formula; space group; method; volume per atom [Å^3/atom]
Hf₂CrMn; #225; PBEsol; 16
VNiSi; #62; SevenNet-l3i5 (machine-learned potential); 12